First-principles data

According to r²SCAN+rVV10, Cu2InAlTe4 in I-42m (at T = 600 K) has a median mean free path of heat carriers of 86 nm, a median phonon group velocity (heat-carrying modes) of 2.0 km/s and a κ-weighted median phonon relaxation time of 41 ps.
At the r2SCAN level, SrPd3O6 in Cmmm (remark: may be too low, without LO-TO splitting) shows a phonon cut-off frequency ν_max of 638 1/cm.
At the r2SCAN level, LiInSi2O6 clinopyroxene shows an rms vibrational amplitude of lithium along a single axis at T = 0 K of 0.087 Å, an rms vibrational amplitude of indium along a single axis at T = 0 K of 0.033 Å, an rms vibrational amplitude of silicon along a single axis at T = 0 K of 0.040 Å and an rms vibrational amplitude of oxygen along a single axis at T = 0 K of 0.056 Å.
At the r²SCAN + spin-orbit coupling level, NbO2 in P21/c (remark: The undoped crystal's own electrons and holes change the coefficient by 10 μV/K or more up to 10¹⁹ per cm³ at 600 K and up to 10²⁰ at 900 K, and the second set's often at heavier doping and lower temperature too. Those values, of which some even have their sign reversed, hang on the gap, and on giving electrons and holes the same relaxation time. r2SCAN usually makes a gap too narrow. HSE06 gives these bands a gap of 1.16 eV) shows an intrinsic carrier concentration n_i at T = 300 K of 2.6e+16 cm^-3, an intrinsic carrier concentration n_i at T = 600 K of 4.5e+18 cm^-3 and an intrinsic carrier concentration n_i at T = 900 K of 3.7e+19 cm^-3.
According to r²SCAN + spin-orbit coupling, In2TeSe4 in I4/m has an intrinsic Seebeck coefficient at 900 K of -732 μV/K.
At the r2SCAN level, Na2ZnPt2O6 in C2/m shows a root mean square displacement (RMSD) of Na along the crystallographic a axis at 298 K of 0.116 Å, an rms vibrational amplitude of Na in the b direction at 298 K of 0.113 Å, a 298 K rms displacement ⟨u_c²⟩^(1/2) of sodium atoms of 0.098 Å, a root mean square displacement (RMSD) of Zn along the crystallographic a axis at 298 K of 0.071 Å, an rms vibrational amplitude of Zn in the b direction at 298 K of 0.071 Å and a 298 K rms displacement ⟨u_c²⟩^(1/2) of zinc atoms of 0.095 Å.
At the r2SCAN level, TiW3 in Immm shows a Tc with μ* = 0.10 of 0.50 K and a Tc with μ* = 0.16 of 0.00 K.
According to r²SCAN + spin-orbit coupling, valence-band holes in orthorhombic Pt3Si (remark: The undoped crystal's own electrons and holes change the coefficient by 10 μV/K or more up to 10²¹ per cm³ at 300 K, up to 10²¹ at 600 K and up to 10²¹ at 900 K, and the second set's often at heavier doping and lower temperature too. Those values hang on the overlap, and on giving electrons and holes the same relaxation time) has a S at carrier concentration 1e+18 cm⁻³ and T = 600 K of 6 μV/K, a S at carrier concentration 1e+19 cm⁻³ and T = 600 K of 6 μV/K, a S at carrier concentration 1e+20 cm⁻³ and T = 600 K of 8 μV/K and a S at carrier concentration 1e+21 cm⁻³ and T = 600 K of 21 μV/K.
According to r²SCAN + spin-orbit coupling, valence-band holes in CaMoO4 in I41/amd (remark: The holes are so heavy that they may hop rather than move in bands, which the calculation assumes) has a S at carrier concentration 1e+18 cm⁻³ and T = 300 K of 788 μV/K, a S at carrier concentration 1e+19 cm⁻³ and T = 300 K of 590 μV/K, a S at carrier concentration 1e+20 cm⁻³ and T = 300 K of 392 μV/K and a S at carrier concentration 1e+21 cm⁻³ and T = 300 K of 201 μV/K.
At the r²SCAN + spin-orbit coupling level, Cu3VTe3S in R3m (remark: The undoped crystal's own electrons and holes change the coefficient by 10 μV/K or more up to 10¹⁸ per cm³ at 600 K and up to 10¹⁹ at 900 K, and the second set's often at heavier doping and lower temperature too. Those values hang on the gap, and on giving electrons and holes the same relaxation time. r2SCAN usually makes a gap too narrow. HSE06 gives these bands a gap of 0.99 eV) shows an intrinsic S at T = 300 K (DOS scattering model) of 921 μV/K, an intrinsic S at T = 600 K (DOS scattering model) of 444 μV/K and an intrinsic S at T = 900 K (DOS scattering model) of 284 μV/K.
According to PBEsol + spin-orbit coupling, YPt2B2C in I4/mmm has an a-axis resistivity at 300 K of 47 micro-ohm cm and a resistivity ρ_c at T = 300 K of 52 micro-ohm cm.
According to HSE06 + spin-orbit coupling, free carriers (electrons) in ZnVAsO6 in P-31c has a S at carrier concentration 1e+18 cm⁻³ and T = 300 K of -547 μV/K, a S at carrier concentration 1e+19 cm⁻³ and T = 300 K of -351 μV/K, a S at carrier concentration 1e+20 cm⁻³ and T = 300 K of -172 μV/K and a S at carrier concentration 1e+21 cm⁻³ and T = 300 K of -64 μV/K.
According to r2SCAN, HoVO4 in I41/a has a Ho-projected mean phonon frequency of 129 1/cm, a V-projected mean phonon frequency of 407 1/cm and an O-projected mean phonon frequency of 447 1/cm.
According to r²SCAN+rVV10, MnGeS3 in P21/c (at T = 300 K) has a frequency at 50% cumulative lattice thermal conductivity of 42 1/cm and a frequency at 90% cumulative lattice thermal conductivity of 129 1/cm.
According to r2SCAN, NiCu7 in Fm-3m has a pressure coefficient dω/dp of the highest optical phonon of 3.7 cm-1/GPa, a −d ln ω_max/d ln V of 2.36, a minimum Grüneisen coefficient of vibrational modes with wavenumbers of at least 50 cm-1 of 1.5 and a bulk modulus (K) of 171 GPa.
At the HSE06 + spin-orbit coupling level, valence-band holes in double perovskite Cs2NaYCl6 shows a S at carrier concentration 1e+18 cm⁻³ and T = 600 K of 790 μV/K, a S at carrier concentration 1e+19 cm⁻³ and T = 600 K of 592 μV/K, a S at carrier concentration 1e+20 cm⁻³ and T = 600 K of 394 μV/K and a S at carrier concentration 1e+21 cm⁻³ and T = 600 K of 196 μV/K.
At the r²SCAN+U+rVV10 level, FeIrBr6 in P-31c (at T = 300 K) shows a cubic force at classical thermal amplitudes (% of harmonic) of 18, a four-phonon percentage of the total scattering rate of heat-carrying phonons of 7 and a coherences' conductivity κ_C as a percentage of total lattice thermal conductivity of 3.
At the r2SCAN level, LiDyP4O12 in C2/c (at T = 600 K) shows an ω at 50% κ_ph accumulation (100 nm grains) of 62 1/cm and an ω at 90% κ_ph accumulation (100 nm grains) of 702 1/cm.
According to r²SCAN+U, Sr2HoMoO6 in P21/c has an rms vibrational amplitude of strontium along a single axis at T = 0 K of 0.042 Å, an rms vibrational amplitude of holmium along a single axis at T = 0 K of 0.029 Å, an rms vibrational amplitude of molybdenum along a single axis at T = 0 K of 0.030 Å and an rms vibrational amplitude of oxygen along a single axis at T = 0 K of 0.060 Å.
According to r²SCAN + spin-orbit coupling, ZnAl2Te3Se in P1 has an intrinsic Seebeck coefficient at 900 K of -596 μV/K.
At the r²SCAN + spin-orbit coupling level, valence-band holes in InGa2AlO6 in C2/c shows a S at carrier concentration 1e+18 cm⁻³ and T = 900 K of 790 μV/K, a S at carrier concentration 1e+19 cm⁻³ and T = 900 K of 592 μV/K, a S at carrier concentration 1e+20 cm⁻³ and T = 900 K of 393 μV/K and a S at carrier concentration 1e+21 cm⁻³ and T = 900 K of 194 μV/K.
At the r2SCAN level, Sr3Ga3Ge2NbO14 in P321 shows an elastic stiffness C11 of 149 GPa, an elastic stiffness C12 of 67.1 GPa, an elastic stiffness C13 of 72.7 GPa, an elastic stiffness C33 of 195 GPa, an elastic stiffness C44 of 51.2 GPa and an elastic stiffness C14 of -6.0 GPa.
At the r2SCAN level, ordered Ba0.5Sr0.5Si in Amm2 shows a resistivity ρ at 300 K of 51 micro-ohm cm.
At the HSE06 + spin-orbit coupling level, free carriers (electrons) in Rb2LiAlBi2 in Ibam shows a max. power factor/τ (Seebeck magnitude ≥ 100 μV/K, T = 300 K) of 20 ×10¹⁰ W/(m K² s).